| compound | symmetry | method | result |
|---|---|---|---|
| Li3AuAl4Te8 | P-4 | r²SCAN | density 4.66 g/cm³; cohesive energy 3.27 eV/atom |
| SbTe | R-3m, no. 166 | rev-vdW-DF2 | density 6.12 g/cm³; energy above competing phases 16 meV/atom; states at Fermi level 0.02 per eV per atom |